{"formula": "a-In–Ga–Zn–O with cation ratio In:Ga:Zn = 1:3:6", "case": "nearest metal to an H on metal at an O vacancy holding one H (charge -1; with two electrons trapped on metals)", "xc": "LAK ΔSCF on r2SCAN geometries", "remark": "not checked against measurements; a learned potential made the glass; some sites may ionize in a larger cell; some sites include a lasting rearrangement of the glass; most sites are probably less stable than at charge +1", "1σ spread of the Zn 2p core-level binding-energy shift over 16 sites where that atom is Zn [eV]": 0.27}